Computed values

CrTlS2 (R3m) was studied in DFT-r2SCAN (remark: may be too low, without LO-TO splitting), where its maximum phonon frequency equals 344 cm⁻¹.
VAu3Se4 (P-43m) was studied in r²SCAN and r²SCAN+rVV10, where its static dielectric constant κ equals 10.3.
Within DFT-r2SCAN, kononovite (NaMgSO4F) is found to have a nearest-neighbour S–O distance of 1.48 angstrom, a nearest-neighbour Mg–F distance of 1.89 angstrom and a nearest-neighbour Na–F distance of 2.15 angstrom.
Within r²SCAN+rVV10, In2Ba3P4 (C2/c) is found to have an average frequency weighted by the Ba partial VDOS of 80 cm⁻¹, an average frequency weighted by the In partial VDOS of 119 cm⁻¹ and an average frequency weighted by the P partial VDOS of 226 cm⁻¹.
Within r²SCAN+rVV10 and r²SCAN, SrS3 (Aea2) is found to have a strongest IR peak position of 207 cm⁻¹, a maximum IR mode intensity of 108 km/mol, an IR intensity summed over all modes of 544 km/mol and an ω_LO,max of 483 cm⁻¹.
ZrNi2Sb (P63/mmc) was studied in DFT-r2SCAN, where its median phonon energy weighted by contribution to the resistivity at 77 K equals 13 meV.
CdAg2SiTe2Se2 (C2) was studied in DFT-r2SCAN, where its powder d_eff equals 72.4 pm/V, its maximum second-order NLO coefficient d for co-polarized fundamental and SH waves equals 128 pm/V and its Miller's delta equals 0.191 pm/V.
Within DFT-HSE06, BiKS2 (R-3m) is found to have an electronic contribution to the dielectric constant of 6.79, a n of 2.61, a birefringence of 0.736, a sub-gap reflectivity R of 0.198 and an electronic polarizability α_e of 16.8 Å³ per formula unit.
BaP3 (P21/c) was studied in r²SCAN+rVV10 and r²SCAN, where its ⟨ħω_LO⟩ equals 19 meV.
Within r²SCAN+U, FeCaP2O7 (P-1) is found to have a root-mean-square displacement of Ca along one axis at 0 K of 0.055 angstrom, a root-mean-square displacement of Fe along one axis at 0 K of 0.044 angstrom, a root-mean-square displacement of P along one axis at 0 K of 0.041 angstrom and a root-mean-square displacement of O along one axis at 0 K of 0.058 angstrom.
Within DFT-r2SCAN, Cr4InAgSe8 (F-43m) (remark: without LO-TO splitting) is found to have a highest-frequency Γ mode without LO–TO splitting of 290 cm⁻¹.
Within DFT-r2SCAN, SnZn2SiN4 (Pmn21) is found to have a hull distance of 21 meV/atom, a cohesion energy of 4.26 eV per atom, a mass per unit volume of 5.90 g cm⁻³ and a heat of formation with spin-orbit effects included of -0.505 eV per atom.
Within DFT-r2SCAN, the Ga 2p photoelectron line of ordered In0.125Ga0.875N (Cm) (reference: gallium, in space group 64) is found to have a binding energy E_B (E_VBM = 0) of 1115.68 eV, a core-level ΔE_b of -0.72 eV, an initial-state core-level shift of -2.16 eV and a final-state contribution to the core-level shift of 1.44 eV.
LaMg3Sb3 (R-3) was studied in r²SCAN + spin-orbit coupling (remark: The undoped crystal's own electrons and holes change the coefficient by 10 μV/K or more up to 10¹⁸ per cm³ at 900 K, and the second set's often at heavier doping and lower temperature too. Those values hang on the gap, and on giving electrons and holes the same relaxation time. r2SCAN usually makes a gap too narrow. HSE06 gives these bands a gap of 0.97 eV), where its equilibrium electron-hole pair density of the undoped crystal at 600 K equals 1.3e+16 per cm³ and its equilibrium electron-hole pair density of the undoped crystal at 900 K equals 4.9e+17 per cm³.
Within r²SCAN+rVV10, BaSrMgAs2 (Cmc21) is found to have a r.m.s. amplitude of vibration of barium parallel to the a axis at 298 K of 0.098 angstrom, a b-axis RMS displacement of Ba at 298 K of 0.119 angstrom, an rms vibrational amplitude of barium in the c direction at 298 K of 0.095 angstrom, a r.m.s. amplitude of vibration of strontium parallel to the a axis at 298 K of 0.109 angstrom, a b-axis RMS displacement of Sr at 298 K of 0.104 angstrom and an rms vibrational amplitude of strontium in the c direction at 298 K of 0.113 angstrom.
V3La5O7S6 (Pmmn) was studied in DFT-r2SCAN, where its magnetic moment per atom equals 0.19 μ_B/atom.
Cu2LaSi2 (I4/mmm) was studied in DFT-r2SCAN, where its resistivity ρ_a at T = 300 K equals 13 uOhm cm and its ρ_c(300 K) equals 12 uOhm cm.
RhCoAsO6 (P-31c) (at 300 K) was studied in r²SCAN+U, where its single-grain lattice thermal conductivity κ_l (a axis, 100 nm grain) equals 11 W/(m·K), its grain-interior phonon thermal conductivity parallel to b at 100 nm grain size equals 11 W/(m·K) and its single-grain lattice thermal conductivity κ_l (c axis, 100 nm grain) equals 4.9 W/(m·K).
chalcopyrite MgSiN2 (I-42d) was studied in DFT-r2SCAN (remark: signs depend on the cell's orientation), where its piezoelectric charge constant (d14) equals 2.8 pC/N and its piezoelectric charge constant (d36) equals 10.2 pC/N.
Within DFT-r2SCAN, Cr3KS5 (C2/m) is found to have a r.m.s. amplitude of vibration of potassium parallel to the a axis at 298 K of 0.148 angstrom, a b-axis RMS displacement of K at 298 K of 0.122 angstrom, an rms vibrational amplitude of potassium in the c direction at 298 K of 0.143 angstrom, a r.m.s. amplitude of vibration of chromium parallel to the a axis at 298 K of 0.081 angstrom, a b-axis RMS displacement of Cr at 298 K of 0.070 angstrom and an rms vibrational amplitude of chromium in the c direction at 298 K of 0.076 angstrom.
Within r²SCAN+U and HSE06, CaNi2F6 (P-31m) is found to have an ω_LO,max of 525 cm⁻¹.
Within DFT-r2SCAN, BeZnS2 (Pmc21) (remark: signs depend on the cell's orientation) is found to have a piezoelectric tensor component e15 of -0.02 C/m², a piezoelectric tensor component e24 of -0.04 C/m², a piezoelectric tensor component e31 of -0.06 C/m², a piezoelectric tensor component e32 of -0.06 C/m² and a piezoelectric tensor component e33 of -0.01 C/m².
Within DFT-r2SCAN, TiSnO4 (I-4m2) (remark: without LO-TO splitting) is found to have a highest-frequency Γ mode without LO–TO splitting of 780 cm⁻¹.
Within DFT-r2SCAN, Sr3Si2B6O16 (P-1) is found to have a r.m.s. amplitude of vibration of strontium parallel to the a axis at 298 K of 0.084 angstrom, a b-axis RMS displacement of Sr at 298 K of 0.083 angstrom, an rms vibrational amplitude of strontium in the c direction at 298 K of 0.082 angstrom, a r.m.s. amplitude of vibration of silicon parallel to the a axis at 298 K of 0.060 angstrom, a b-axis RMS displacement of Si at 298 K of 0.071 angstrom and an rms vibrational amplitude of silicon in the c direction at 298 K of 0.060 angstrom.
Within DFT-r2SCAN, MgNb2O6 (P21/c) is found to have a root-mean-square displacement of Mg along one axis at 0 K of 0.052 angstrom, a root-mean-square displacement of Nb along one axis at 0 K of 0.033 angstrom and a root-mean-square displacement of O along one axis at 0 K of 0.054 angstrom.
MnZnSr2O2S2 (P3m1) was studied in DFT-r2SCAN, where its rms vibrational amplitude of oxygen in the c direction at 298 K equals 0.095 angstrom, its r.m.s. amplitude of thermal vibration of O transverse to the c-axis at T = 298 K equals 0.101 angstrom, its rms vibrational amplitude of sulfur in the c direction at 298 K equals 0.108 angstrom and its r.m.s. amplitude of thermal vibration of S transverse to the c-axis at T = 298 K equals 0.092 angstrom.
TiGeSb (P4/nmm) was studied in PBEsol + spin-orbit coupling, where its λ equals 0.29, its share of the total EPC constant due to the three lowest-frequency phonon branches equals 23 %, its superconducting critical temperature T_c equals 0.00 K, its T_c^aniso equals 0.00 K, its γ (with electron-phonon mass enhancement) equals 3.9 mJ/(K² mol of formula units) and its spin-summed density of states at the Fermi energy equals 0.43 per eV per atom.
Within DFT-r2SCAN, MgSiAsP (Cc) is found to have a slope of E_g(T) at T = 300 K of -0.25 meV/K, a ΔE_g(ZPR) of -61 meV, a ΔE_g at 300 K relative to the static-lattice gap of -102 meV, a temperature-induced bandgap shift from 0 K to 300 K of -41 meV and an orientationally averaged clamped-ion permittivity of 8.20.
Within DFT-r2SCAN, alpha-VLi7N4 is found to have a root-mean-square displacement of Li along one axis at 298 K of 0.107 angstrom, a root-mean-square displacement of V along one axis at 298 K of 0.058 angstrom and a root-mean-square displacement of N along one axis at 298 K of 0.074 angstrom.
Free holes in BaSb2O6 (P-31m) was studied in HSE06 + spin-orbit coupling, where its (PF/τ)_max (300 K) equals 32 ×10¹⁰ W/(m K² s), its (PF/τ)_max (600 K) equals 36 ×10¹⁰ W/(m K² s) and its (PF/τ)_max (900 K) equals 35 ×10¹⁰ W/(m K² s).
Pr3Si2O7Cl3 (P21) (at 600 K) was studied in DFT-r2SCAN, where its single-grain lattice thermal conductivity κ_l (a axis, 100 nm grain) equals 0.96 W/(m·K), its grain-interior phonon thermal conductivity parallel to b at 100 nm grain size equals 0.77 W/(m·K) and its single-grain lattice thermal conductivity κ_l (c axis, 100 nm grain) equals 0.92 W/(m·K).
Dy2OS2 (P21/c) was studied in DFT-r2SCAN (remark: 4f levels left out), where its hull distance equals 9 meV/atom and its mass per unit volume equals 7.01 g cm⁻³.